crystal, system, theory, remark, result
α-cristobalite SiO2(101) with 4.9 single silanols per nm², "Cu atom (in CHCuO2; bonded to 2 O and C, and to 2 O of the surface) of the adsorbed product of the step O-Cu(hfac)* + HCOOH → O-Cu(O2CH)* + Hhfac (earlier: Cu(hfac)2 binds at O-H and loses hfac as Hhfac), coverage 0.61 per nm²", r²SCAN on r²SCAN+rVV10 geometries, the product may have lower forms, "ground-state Bader charge of Cu 1.17 e; Cu local magnetic moment (spin part, ground state) 0.65 μB"
bare Cu(111) slab, "surface Cu atom (bonded to H and 9 Cu, and to Si of the adsorbate; 0.2 Å above the adsorbate-free surface's top heavy atom) beside the adsorbed product of the step SiH2* → SiH* + H* (earlier: SiH4 dissociates at its bond to H, then the fragment gives H to the face), 1.14 nm⁻² coverage", r²SCAN on r²SCAN+rVV10 geometries, the product may have lower forms, "ground-state Bader charge of Cu 0.12 e; Bader charge on Cu in the core-hole state, including the charge of the hole 0.62 e"